Computed values

ordered GaSe0.625S0.375 in P3m1, trigonal, neutral gallium self-interstitial, periodic cell with 48 atoms by LDA → theoretical width of the largest electronic gap close to EF 0.949 eV, theoretical E_gap (HOMO-LUMO) 0.000 eV
Mo2W (100) surface in Fmmm, orthorhombic, 6.3 Å slab by PBE → density of states within about 0.2 eV of the Fermi energy 1.222 states/eV per atom
Mg4P4PbSn in I-42m, tetragonal by MACE-MPA-0 (machine-learned potential) → formation enthalpy -0.28 eV atom⁻¹
S3SeTiZr in P3m1, trigonal, zirconium-site hafnium, site fraction 1/4 by rev-vdW-DF2 → ΔE_sub -0.08 eV
GaIn3Se2Te2 (100) surface in C2, monoclinic, 8.2 Å slab by HSE06 → conduction band minimum below the vacuum level 4.36 eV
In5BN6 in P31m, Cd substituting for In (site 2 of 2), 1 in 15 by LDA → lattice constant a 5.797 angstrom, unit-cell edge length c 5.384 angstrom, average nearest-neighbor distance at the 4-coordinate dopant site 2.281 angstrom, change in average atomic volume 0.126 %
AuNiSn2 (11-20) surface in P-3m1, trigonal, 6.3 Å slab by PBE → density of states within about 0.2 eV of the Fermi energy 0.585 states/eV per atom
Pb2SSe in P4mm, (110) surface, 18.4 Å film by r²SCAN → IP 4.63 eV
Y3Sc2InN6, (010) film, about 7 Å thick ({110} on the underlying tetragonal axes), with La for the outermost Y by AM05 → conduction band minimum below the vacuum level 1.23 eV
beta-N4Si3 in P6_3/m, hexagonal, silicon-site aluminum, site fraction 1/12 by PBEsol (remark: doubtful: the moment doesn't fit the electron count, so bands are partly filled on this k-mesh) → net spin magnetic moment per cell 0.759 μB, maximum local spin moment 0.179 μB
O4Sn3Zn in I4mm, tetragonal, zinc-site gallium, site fraction 1/4 by r²SCAN+rVV10 → net spin magnetic moment per cell 1 μB, maximum local spin moment 0.114 μB
BiSb3SeTe5 in Cm, monoclinic by PBE → minimum interatomic distance 2.826 angstrom
Co4Fe in I4/mmm, tetragonal by MACE-MPA-0 (machine-learned potential) → B0 161 GPa
Br2Cs2I4Sn in Imm2, orthorhombic by PET-OMat-S (machine-learned potential) (remark: without LO-TO splitting) → top zone-centre optical mode 176 cm^-1
KNa3In2Al2 in P-4m2 by PET-MAD-S 1.6 (machine-learned potential) → Voigt–Reuss–Hill shear modulus 14.62 GPa, polycrystalline Young's modulus (Hill) 37.10 GPa, highest phonon frequency at q = 0 for the cell used in the calculation 222.2 cm^-1, E_mix (ref. Na2InAl and K2InAl, both F-43m) 23.24 meV/atom
ScTe2VZr5 in Amm2, orthorhombic by PET-MAD-S 1.6 (machine-learned potential) → aggregate shear-wave velocity VS 2.588 km s⁻¹, θD from elastic constants 308.5 K